First-principles data

formula & symmetry & case & theory & remark & result \\
\hline
AgAuK$_2$O$_4$ & No. 2 & - & WC & doubtful: it includes the strain energy of another functional's geometry & enthalpy of formation -0.69 eV atom⁻¹ \\
NbSe$_4$W & No. 187 & molybdenum on the tungsten site (MoW), 1 out of 4 & MACE-MPA-0 (machine-learned potential) & doubtful: it includes the strain energy of another functional's geometry & substitution energy E$_{sub}$ -0.32 eV \\
CdH$_4$O$_4$Zn & No. 10 & two-dimensional crystal, 2 ML & r²SCAN+D3(BJ) & - & electron affinity χ 1.52 eV \\
(0 0 1) BrCl$_2$K$_3$ surface & No. 71 & t$_{film}$ = 13.8 Å & PBE0@PBE & - & computed bandgap energy 6.18 eV \\
SSb$_6$Te$_8$ & No. 12 & - & PBE+D3(BJ) & - & a 21.94 angstrom; lattice constant b 4.224 angstrom; unit cell dimension c 10.18 angstrom; density ρ 6.463 g/cc; mean distance to the closest neighbouring atom 2.986 angstrom; lattice angle β of the conventional cell 103.8 ° \\
monoclinic CoGe & No. 12 & - & DFT (PBE) & - & average DOS within approximately ±0.2 eV of the Fermi level 0.555 states/eV per atom \\
MgCdZn2S4 & P3m1 & - & PBE+D3(BJ) & - & computed smallest direct gap 1.713 eV \\
Cu2WP2Cl2 & Fmm2 & - & PBE+D3(BJ) & - & V/N 21.3 Å3/atom \\
Cd$_5$Mg$_3$Se$_2$Te$_6$ & No. 8 & antimony on the tellurium site (SbTe) (site 6 of 6), 1 out of 18 & DFT (r2SCAN) & doubtful: it includes the strain energy of another functional's geometry & substitution energy E$_{sub}$ 1.93 eV \\
(11-20) Mg$_3$SSe$_2$ surface & No. 156 & t$_{film}$ = 8.3 Å & rSCAN & - & computed bandgap energy 3.43 eV \\
AlGa$_2$Li$_3$S$_6$ & No. 5 & two-dimensional crystal, 1-layer & HSE06@PBE & - & ionization potential (IP) 7.70 eV \\
(1 1 1) GeMn$_3$ surface & No. 221 & t$_{film}$ = 10.4 Å & DFT (PBE) & - & electron work function 4.56 eV \\
PbSe$_3$Sn & No. 156 & - & r²SCAN+rVV10 & - & average DOS within approximately ±0.2 eV of the Fermi level 0.218 states/eV per atom \\
Al$_5$Ga$_4$In$_3$Se$_{10}$Te$_2$ & - & two-dimensional crystal & DFT (PBEsol) & doubtful & ionization potential (IP) 5.58 eV \\
PtTe & - & (10-10)-oriented film, roughly 7 Å in thickness, outermost Te sites occupied by Se & DFT (PBE) & - & average DOS within approximately ±0.2 eV of the Fermi level 0.651 states/eV per atom \\
(0 1 0) GeSiTi$_2$ surface & No. 12 & t$_{film}$ = 5.5 Å & DFT (PBEsol) & - & surface energy γ 1.83 J/m^2 \\